Calculated properties

tetragonal terbium palladium germanide (TbPd2Ge2) [I4/mmm, tetragonal], V_Pd^{0}, Pd-rich by r2SCAN → defect formation enthalpy ΔH_f 1.3 eV
ZrTi3N4 [Pm-3m], neutral Ti vacancy, Ti-rich by r2SCAN → defect formation enthalpy ΔH_f 2.6 eV
Zn2SnGeAs4 [I-4], neutral Zn vacancy, site 2a at 0 0 0, Zn-rich by r2SCAN → defect formation enthalpy ΔH_f 2.3 eV
orthorhombic calcium copper oxide (CaCu2O3) [Cmmm, orthorhombic], V_Ca^{0}, Ca-rich by r2SCAN → defect formation enthalpy ΔH_f 7.3 eV
beta-HfMo2O8 [C2/c], neutral Mo vacancy, Mo-rich by r2SCAN → defect formation enthalpy ΔH_f 11.8 eV
tetragonal CuSbAs2 [I-42d, tetragonal], V_As^{0}, As-rich by r2SCAN+rVV10 → defect formation enthalpy ΔH_f 0.4 eV
GdFeO3-type lanthanum titanium trioxide, V_O^{0}, site 4c at 0.49 0.25 0.58, O-rich by r2SCAN+U → defect formation enthalpy ΔH_f 6.5 eV
monoclinic scandium iron silicide (Sc2FeSi2) [C2/m, monoclinic], V_Fe^{0}, Fe-rich by r2SCAN → defect formation enthalpy ΔH_f 1.4 eV
triclinic NbSbF10 [P-1, triclinic], V_F^{0}, site 2i at 0.48 0.7 0.52, F-rich by r2SCAN+rVV10 → defect formation enthalpy ΔH_f 3.9 eV
monoclinic Zn2Sn2As3P [C2, monoclinic], V_P^{0}, P-rich by r2SCAN+rVV10 → defect formation enthalpy ΔH_f 2.1 eV
cubic ruthenium zinc antimonide (Ru9Zn7Sb8) [Fm-3m, cubic], V_Zn^{0}, site 4b at 0.5 0.5 0.5, Zn-rich by r2SCAN → defect formation enthalpy ΔH_f 1.4 eV
trigonal calcium aluminum carbide (CaAl2C2) [P-3m1, trigonal], V_Al^{0}, Al-rich by r2SCAN → defect formation enthalpy ΔH_f 5.2 eV
orthorhombic tantalum nickel telluride (TaNi2Te2) [Pnma, orthorhombic], V_Ta^{0}, Ta-rich by r2SCAN+rVV10 (remark: ends as Ni on Ta's site beside a vacancy of Ni) → defect formation enthalpy ΔH_f 3.3 eV
hexagonal potassium bismuthide [P63/mmc, hexagonal], V_Bi^{0}, Bi-rich by r2SCAN+rVV10 → defect formation enthalpy ΔH_f 2.0 eV
tetragonal Mn3Al5 intermetallic [I4/mmm, tetragonal], V_Mn^{0}, site 2a at 0 0 0, Mn-rich by r2SCAN → defect formation enthalpy ΔH_f 1.4 eV
BiInS [C2/m], neutral S vacancy, S-rich by r2SCAN+rVV10 → defect formation enthalpy ΔH_f 2.6 eV